- Cs2LiVO4 in Cmc2_1, #36: PBE+U (remark: doubtful) me* 3.76 mₑ
- NaLiS2 in P-6m2: DFT-PBE me* 0.50 mₑ
- ordered Cd0.5Zn0.5In2O4 in F-43m, #216, ε_[001] = +1.5%, uniaxial: DFT-PBE me* 0.16 mₑ
- BeHgS2 in R3m, #160: revPBE+D3(BJ) me* 0.15 mₑ
- ScTaO4 in P-4m2: DFT-PBEsol (remark: doubtful) me* 0.64 mₑ
- CsSb2Se4 in P-1, #2: DFT-PBEsol me* 0.53 mₑ
- MnI2 in C2/m, #12, ε_[010] = +3.6%, uniaxial: DFT (LDA) (remark: doubtful) me* 1.42 mₑ
- Ga2Al2AsP3 in Fmm2, +1% uniaxial strain along [010]: DFT-PBE me* 0.18 mₑ
- Mg2CdZn2O5 in R3m, +2.25% biaxial strain in the (10-10) plane, other dimensions held: DFT-PBE me* 0.18 mₑ
- 21R-SiC, ε_[1-100] = +0.75%, uniaxial: DFT-PBEsol me* 0.44 mₑ [experiment: unstrained SiC (α, P63mc): electron mass 0.6 m_e (averaged effective mass)]
- Ca2TiSiO6 in Fm-3m, #225, (001) in-plane biaxial strain of +4.5%: DFT-PBE me* 1.10 mₑ
- SnGeSi6O16 in C2, -1% biaxial strain in the (010) plane: DFT-PBEsol me* 0.77 mₑ
- SnTiO3 in Amm2, #38, external pressure of 10 GPa: DFT-PBE me* 0.81 mₑ
- MgO in P42/mnm: RPBE me* 0.38 mₑ
- ordered Hf0.5Zr0.5S1.5Se0.5 in P3m1, #156, +2% [0001] uniaxial strain, lateral dimensions fixed: DFT (LDA) (remark: doubtful: the gap is so narrow that the bands may be inverted) me* 0.48 mₑ
- LaAs3O8 in Cm: DFT (LDA) me* 1.32 mₑ
- LiGaC in F-43m, #216: WC me* 0.30 mₑ
- Mg4TeSe3 in R3m, -3% biaxial strain in the (0001) plane: DFT-r2SCAN me* 0.22 mₑ
- ScCu2InO4 in P-3m1: WC me* 0.47 mₑ
- ordered Na0.5Li0.5Ta0.5Nb0.5O3 in R3, #146: DFT-PBE me* 1.41 mₑ
- ScNbO4 in P-4m2, at 12 GPa: PW91 (remark: doubtful) me* 0.60 mₑ
- K2S in Pnma, #62, lattice fixed to that of Rb2S: DFT-PBEsol me* 0.32 mₑ
- ordered GeS0.5Te0.5 in Cm, #8, (001) plane strained biaxially by +2%, remaining dimensions unchanged: DFT-PBEsol me* 0.15 mₑ
- ordered GaTe0.25Se0.25S0.5 in P3m1, #156: r2SCAN+D3(BJ) me* 0.17 mₑ
- InVC2 in R3m, #160: DFT-PBEsol me* 0.72 mₑ
- In4Te2SeS in Cm: DFT-r2SCAN me* 0.21 mₑ
- paraelectric LiNbO3 in R-3c, at 8 GPa: GLLB-SC me* 0.81 mₑ
- TaNbO5 in P2/m, #10, (001) in-plane biaxial strain of -1.2%: DFT-r2SCAN (remark: doubtful) me* 1.73 mₑ
- Ba2CaSn3O9 in P4/mmm, on the lattice of Ba2CaTi3O9: DFT-PBE me* 0.24 mₑ
- TaSbO5 in I4mm: DFT-PBEsol me* 0.98 mₑ
- Pb3ZrHf2O9 in Cm, #8: DFT-r2SCAN (remark: doubtful) me* 0.36 mₑ
- M'-YTaO4, (001) in-plane biaxial strain of -0.75%: DFT-PBE me* 1.75 mₑ